{"compound": "cubic ZnS (F-43m) with a 3.12% Br fraction on the S sublattice (8.0×10²⁰ cm⁻³)", "system": "neutral dopants in a periodic supercell, undoped r2SCAN lattice parameters", "method": "DFT-r2SCAN", "remark": "the same calculation in HSE06 missed its lab check", "optical effective mass change with SOC relative to the value without SOC (undoped host, rigid bands, equal electron count) [%]": 0.0}
{"compound": "ZnSe:Cl (F-43m, [Cl] = 1.4×10²¹ cm⁻³, 6.25% of the Se sublattice)", "system": "neutral dopants in a periodic supercell, undoped r2SCAN lattice parameters", "method": "DFT-r2SCAN", "remark": "the same calculation in HSE06 missed its lab check", "optical effective mass change with SOC relative to the value without SOC (undoped host, rigid bands, equal electron count) [%]": 0.0}
{"compound": "heavily Ge-doped In₂O₃ (Ia-3) with 1.56% substitution on the In sublattice (4.8×10²⁰ cm⁻³)", "system": "dopants neutral and periodically repeated, 6-fold coordinated by O, cell held at the undoped r2SCAN lattice, Wyckoff site symmetry -3", "method": "DFT-r2SCAN", "remark": "the same calculation in HSE06 missed its lab check; another form is close in energy, and other methods may prefer it", "optical effective mass change with SOC relative to the value without SOC (undoped host, rigid bands, equal electron count) [%]": 0.0}
{"compound": "2H-MoSe2 (P63/mmc) with Zr on 4.17% of the Mo sites (6.7×10²⁰ cm⁻³)", "system": "bulk layered crystal, periodic array of neutral dopants, at the undoped r2SCAN+rVV10 lattice", "method": "r2SCAN on r2SCAN+rVV10 geometries", "remark": "the same calculation in HSE06 missed its lab check", "effect of spin-orbit interaction on the optical effective mass m*_opt (pure host, rigid bands, equal hole count) [%]": 1}
{"compound": "MgZnO₂ (Pmc2₁) with 6.25% Ce substitution for Zn (1.3×10²¹ cm⁻³)", "system": "ordered-alloy model, periodic arrangement of neutral dopant atoms, cell size and shape as in the undoped r2SCAN bulk", "method": "DFT-r2SCAN", "remark": "the same calculation in HSE06 missed its lab check; dopant states pin the Fermi level, so the carrier count is an estimate", "optical effective mass change with SOC relative to the value without SOC (undoped host, rigid bands, equal electron count) [%]": 0.0}